According to r2SCAN+rVV10 on rev-vdW-DF2 geometries, an ordered monolayer of the phosphonic acid C7H9O3P (R-PO(OH)2 → RPO3H* + H*, R = benzyl, H* on a surface anion) on adsorbate-free monoclinic HfO2(-111) surface (2-molecule cell, 4.58 molecules/nm²) (remark: this kind of calculation missed its lab check; such changes were mostly too negative; a proton has passed between the heads, so the equation gives their average form) has a change in work function after coating, taken as the vacuum-level step with band bending neglected of -1.13 eV. At the PBE0-D3(BJ)//ωB97X-D3(BJ) level, the reactant complex of the gas-phase addition Nb((CH3)3CN)(N(CH3)2)3 + N2H4 → Nb((CH3)3CNH)(N(CH3)2)3(NH2NH) (singlet state) (remark: not checked against measurements) shows a relative enthalpy at 298 K (vs. separated reactants) of -35.6 kJ mol⁻¹. According to r2SCAN+rVV10 on rev-vdW-DF2 geometries, an ordered monolayer of the phosphonic acid C8H19O3P (R-PO(OH)2 → RPO3* + H2, R = octyl) on clean Al(111) (1-molecule cell, 4.84 molecules/nm²) (remark: not checked against measurements) has a substrate work function before coating of 4.21 eV. At the r²SCAN level, an H atom (neighbours Ga at 1.55 Å (which has 3 O), Zn at 1.98 Å (4 O); nearest O at 2.41 and 2.62 Å) at an O vacancy with one H 2.1 Å away (charge 0; as H on metal; the missing O was bonded to 2 In, 1 Ga and 1 Zn; the metals nearest to the vacant site are In at 1.7 Å, In at 1.8 Å, Ga at 2.5 Å, Zn at 2.6 Å and Zn at 3.2 Å) in amorphous indium gallium zinc oxide with an atomic ratio of In:Ga:Zn = 2:1:3 (remark: a learned potential made the glass; this form is never the stable one in HSE06) shows an integrated s spin density within the atom's PAW sphere of 0.009 electrons. According to rev-vdW-DF2, an ordered monolayer of the phosphonic acid C11H25O3P (R-PO(OH)2 → RPO3H* + H*, R = undecyl, H* on a surface anion) on rutile TiO2, clean (110) surface (1-molecule cell, 2.61 molecules/nm²) (remark: this kind of calculation missed its lab check; sensitive to the slab's thickness; such changes were mostly too negative) has a change in work function after coating, taken as the vacuum-level step with band bending neglected of -1.11 eV. At the r²SCAN level, an In atom (bonded to 5 O; 3.48 Å from the defect) at interstitial H (charge -1; as a hydroxyl; nearest metals Zn at 2.3 Å, Ga at 2.3 Å, In at 2.5 Å, Ga at 2.8 Å and Ga at 3.0 Å) in amorphous indium gallium zinc oxide with an atomic ratio of In:Ga:Zn = 1:4:1 (remark: not checked against measurements; a learned potential made the glass; metals trap two of the electrons, and in HSE06 such forms are almost never as stable as charge +1; without the cell's charged background, about 0.2 eV higher per unit of positive charge; with the core hole its sign may differ) shows an In 1s binding energy shift in the initial-state approximation, relative to the In mean in the pristine film of -0.13 eV and an In 1s binding energy shift in the initial-state approximation, relative to the same atom without the defect of -0.13 eV. According to r2SCAN+rVV10, the reaction CH3* + H* → CH4(g) (recombinative desorption) at two bonded surface atoms (In-CH3 and P-H) on otherwise clean InP(110) (1.47 nm² cell) has a transition-state Bader charge of the reacting P atom of -0.78 e, a transition-state Bader charge of the reacting In atom of 1.02 e, a transition-state Bader charge of the reacting H atom of 0.07 e and a transition-state Bader charge of the reacting C atom of -0.39 e. At the r2SCAN+rVV10 level, a wurtzite Al0.86Sc0.14N(0001) thin film sandwiched between WSi2(110) electrodes under short-circuit conditions (8 cation planes thick, ordered alloy with zigzag chains of the rarer cation, tetragonal WSi2 strained to fit the film, abrupt single-domain model, planes counted from the interface that the polarization points away from) (remark: not checked against measurements; the electrode is strained by up to 7.7%; an electrode reconstructed) shows a LDOS at E_F (cation plane 7) of 0.0070 per eV per cation and a LDOS at E_F (cation plane 8) of 0.024 per eV per cation. According to optB88-vdW//rev-vdW-DF2, the reaction 5 MoH2Cp2(g) + 3 SiH4(g) → Mo5Si3(s) + 10 CpH(g) + 6 H2(g) (remark: this method missed its lab check, putting depositions too far uphill) has an E_elec(products) − E_elec(reactants) of -2.16 eV, a reaction free energy at 200 °C with each gas at 1 bar of -7.69 eV, a reaction free energy at 300 °C with each gas at 1 bar of -8.88 eV and a reaction free energy at 400 °C with each gas at 1 bar of -10.05 eV. At the DD-PBE0 on HSE06 geometries level, the point defect Hg_Si in zincblende SiGe (F-43m) (an ordered alloy, charge 0, spin 1, about C3v symmetry, nucleus: Si with 4 Ge at 2.37 to 2.40 Å, 4.78 Å from the atom with the most spin, mean of 3 alike) (remark: the ground state is unsure) shows a net spin within the atom's Voronoi cell of 0.017 electrons. At the harmonic transition-state theory on optB88-vdW//rev-vdW-DF2 level, Rh(CF3C(O)CC(CF3)O)(CO)2(ads) → Rh(CO)2(ads) + CF3C(O)CC(CF3)O(ads) on Rh(111) (remark: the same calculation in rev-vdW-DF2 missed its lab check on barriers; the saddle has no imaginary mode on a rigid slab; the barrier may be far too high, as the path may not begin at the reactant's lowest pose) shows a log10 of the rate constant of the forward reaction in s⁻¹ at 200 °C of 9.2, a log10 of the rate constant of the forward reaction in s⁻¹ at 300 °C of 9.9 and a log10 of the rate constant of the forward reaction in s⁻¹ at 400 °C of 10.3. At the ωB97M-V/SMD//B3LYP-D4 level, the aqueous cleavage of the Sc-N bond of ScCl2(H2O)-NHSc(OH)2(H2O) (a cluster model of ScN) by HF2⁻ (3 further explicit waters, etchant at 1 mol/L, a path on which the metal first binds the new group) (remark: this method missed its lab check; no saddle was found, so a constrained structure stands in for it; includes the metal's uptake of water; the metal may hold too few waters; forms with a further bridge, which can be much lower, were left out) shows a ΔG(TS3, Sc–N cleavage + H transfer) vs. separated reactants at 25 °C of -112.1 kJ mol⁻¹.